formula	space group	system	functional	remark	result	observed
Hf2TaV3C4	C2	-	HISS+SOC	-	computed VBM–CBM gap 0.00 eV	-
Pb3CdTe4	Pmmm	-1% biaxial strain in the (001) plane	GFN1-xTB (tight binding)	-	E_strained − E_unstrained 2.853 meV per atom; direction-averaged in-plane stress σ_ip (positive for tension) -1.457 GPa	-
Hf3ZrN4	Pmmm	-	DFT (PBEsol)	-	atomic volume 11.5 Å³ per atom	-
MgLaNi2P2	P-3m1	-1.5% biaxial strain in the (11-20) plane, other dimensions held	DFT (PBEsol)	-	mean density of states in a window of roughly ±0.2 eV centred on E_F 0.457 states/eV per atom; E_strained − E_unstrained 6.383 meV per atom; direction-averaged in-plane stress σ_ip (positive for tension) -4.618 GPa	-
WGeSi	Fdd2	-	HSE06 hybrid DFT	-	atomic volume 14.1 Å³ per atom	-
Ti3WC2As2	P3m1	-	rSCAN	doubtful: it includes the strain energy of another functional's geometry	E_f -0.85 eV atom⁻¹	-
B3 BeSe	-	-1.2% (111) biaxial strain	r2SCAN meta-GGA	-	a-axis lattice constant 5.134 Å; density 4.319 g/cm^3; mean distance to the closest neighbouring atom 2.218 Å; shortest bond length from Se to its first coordination sphere 2.218 Å; d_max from Se to its first coordination shell 2.237 Å; lattice strain Δd/d_0 of the (111) planes 0.468 %	unstrained BeSe (sphalerite, F-43m): a = 5.139 Å (298 K), density 4.315 g/cm³
La3AuS6	P-1	-	PBE0	-	computed min. direct gap 2.543 eV	-
BiTaO4	C2	-	r2SCAN meta-GGA	-	median optical transition energy 6.418 eV	-
Mg4TaVAs6	Cm	-	DFT-LDA	-	computed min. direct gap 0.491 eV	-
PbSiGe2	C2/m	uniaxial [010] strain of +1%	PET-OMat-S (machine-learned potential)	-	atomic volume 27.2 Å³ per atom	-
In3Ga2Al2Sb7	R3m	-	PET-OMAD-S+D3(BJ) (machine-learned potential)	-	bulk modulus B_0 51 GPa	-
ZrAl2Ga	I4/mmm	-	DFT-LDA	-	elastic stiffness constant C13 45.89 GPa; elastic stiffness constant C33 219.0 GPa; elastic stiffness constant C44 90.25 GPa; Hill-averaged Poisson ratio 0.196; polycrystalline longitudinal sound velocity 6.581 km/s; polycrystalline transverse sound velocity 4.049 km/s	-
Cd2SnSiP4	I-42m	-	MACE-MPA-0 (machine-learned potential)	-	frequency of the lowest Γ-point optical mode (negative values denote imaginary frequencies) 57.05 cm-1	-
Cu2GeSe2Te	Imm2	-	r2SCAN meta-GGA	-	a-axis lattice constant 4.068 Å; unit-cell parameter b 11.94 Å; lattice constant c 5.730 Å; density 5.792 g/cm^3; mean distance to the closest neighbouring atom 2.426 Å	-
Ti6O	P-31m	(11-20) plane strained biaxially by +2%, remaining dimensions unchanged	DFT (PBEsol)	-	mean density of states in a window of roughly ±0.2 eV centred on E_F 0.816 states/eV per atom; E_strained − E_unstrained 11.98 meV per atom; direction-averaged in-plane stress σ_ip (positive for tension) 6.082 GPa	-